Simulation summary

Calculations on neutral antisite Zn on the Al sublattice (Zn$_\text{Al}$) (site 2 of 3) in orthorhombic Ta$_2$Zn$_3$Al$_3$ (space group Pmmm, no. 47) (32-atom supercell) with r2SCAN meta-GGA yield a mean outward NN displacement Δr around the defect of -0.005 Å and a largest displacement magnitude among host-lattice atoms of 0.023 Å. With rVV10, we obtain for CrCo3Te4Br4 (space group P1) a V/N of 24.5 Å^3/atom. With LAK, we obtain for a neutral vacant Ge site (Va$_\text{Ge}$) (site 5 of 10) in monoclinic SnGe$_{10}$Si (space group Cm, no. 8) (36-atom supercell, referenced to the pure elements) (remark: doubtful: it includes the strain energy of another functional's geometry) a formation energy of 1.19 eV. Calculations on tetragonal PbTiO3 (space group P4mm) with r2SCAN meta-GGA yield a compression modulus of 70 GPa. As measured, it has a bulk modulus of 85.7 GPa (tetragonal perovskite, X-ray diffraction).